Calculated properties

crystal & system & theory & remark & result \\
\hline
Ge(100)-(2×1), with one OH and one H on each dimer, and every OH on the same side of the row & band of the antisymmetric C-H stretch of CH3 bonded to N (the highest in wavenumber of 3 such; one mode per cell) at the reacting site after the step O-H* + Hf(NEtMe)4 → O-Hf(NEtMe)3* + HNEtMe, 1.3 nm² cell & DFT-PBEsol & the product may have lower forms & mean length of the stretching bonds 1.103 Å \\
clean Si0.75Ge0.25(001)-2×1 & band of the Si-H stretch of SiH bonded to two Cl and Si (one mode per cell) at the reacting site after the step SiH2Cl2(g) → SiHCl2* + H* (at the two atoms of one dimer (bare Si and bare Si)), 2.4 nm² cell & r2SCAN+rVV10 & the product may have lower forms & mean length of the stretching bonds 1.481 Å; Cartesian force constant between the bond's two atoms (along the bond) 17.0 eV/Å² \\
amorphous SiO$_{2}$ with 4.1 OH/nm² & band of the antisymmetric C-H stretch of CH3 bonded to N (the higher in wavenumber of 2 such; 3 modes per cell) at the reacting site before the step O-H* + O-Hf(NEtMe)3* → (O)2Hf(NEtMe)2* + HNEtMe (earlier: Hf(NEtMe)4 binds at O-H and loses NEtMe as HNEtMe), 1.5 nm² cell & DFT-PBEsol & one small patch, and a learned potential made the glass & mean length of the stretching bonds 1.104 Å \\
hydroxylated ($\bar{1}$11) surface of monoclinic HfO$_{2}$ with 2.3 terminal OH/nm² and 2.3 bridging OH/nm² & band of the O-H stretch of hydrogen-bonded OH bonded to two Hf (the lower in wavenumber of 2 such; one mode per cell) at the reacting site before the step (O)2HfCl2* + H2O → (O)2HfCl(OH)* + HCl (earlier: HfCl4 binds at O-H and loses Cl as HCl, then the grafted group loses Cl as HCl to another O-H), 1.3 nm² cell & DFT-PBEsol & - & mean length of the stretching bonds 1.028 Å \\